Formula & Symmetry & System & Functional & Result \\
\hline
monoclinic TiPt$_{2}$S$_{3}$Se$_{3}$ & Cm & - & rVV10 & computed minimum direct band gap 0.488 eV \\
Al2BAs3 & P3m1 & at 3 GPa & GGA-PBEsol & frequency of the lowest Γ-point optical mode (negative values denote imaginary frequencies) 56.96 cm⁻¹; direction-averaged lattice contribution to the thermal conductivity at room temperature 31.09 W/mK; in-plane (⊥ c) lattice thermal conductivity at room temperature 34.18 W/mK; κ$_{ph}$ ∥ c at room temperature 24.91 W/mK; isotopically pure lattice thermal conductivity κ$_{pure}$ at room temperature, averaged over x, y and z 31.29 W/mK \\
tetragonal HfTiMnCo & P4mm & - & PET-OMat-S (machine-learned potential) & c$_{44}$ 52.69 GPa; isotropic Poisson ratio (VRH) 0.323; longitudinal sound velocity v$_{l}$ (polycrystalline) 5.079 km s⁻¹; speed of sound (shear waves, polycrystal) 2.595 km s⁻¹; Debye temperature (elastic) 356.1 K \\
tetragonal SrZn$_{2}$ & I4$_{1}$/amd & - & r²SCAN+SOC & formation energy per atom -0.25 eV atom⁻¹ \\
rhombohedral PbHfO$_{3}$ & R$\bar{3}$ & - & GGA-PBEsol & lattice parameter a 5.511 Å; ρ$_{calc}$ 8.746 g/cm³; avg. NN distance r$_{NN}$ 2.118 Å; mean interatomic distance between hafnium and its 6 nearest neighbouring atoms 2.084 Å \\
PdLaO4 & P-1 & - & r²SCAN & G$_{H}$ 35.62 GPa; aggregate Young's modulus Y (VRH) 95.34 GPa; isotropic Poisson ratio (VRH) 0.338; longitudinal sound velocity v$_{l}$ (polycrystalline) 4.880 km s⁻¹; speed of sound (shear waves, polycrystal) 2.412 km s⁻¹; Debye temperature (elastic) 334.6 K \\
monoclinic Ru$_{3}$Al$_{5}$ & P2/m & - & HSE & compression modulus 132 GPa \\
rhombohedral GaAlB$_{2}$N$_{4}$ & R3m & - & optB86b-vdW & electron effective mass m* 0.42 m0 \\